lutetium platinum phosphide LuPt4P2 (P4_2/mnm), in the LuNi4P2 lattice / SCAN / DOS within ~0.4 eV of EF: 0.408 states/eV per atom
rhodium telluride Rh3Te8 (R-3), uniaxially strained by -1.5% along [1-100] / DFT (PBE) / DOS within ~0.4 eV of EF: 0.337 states/eV per atom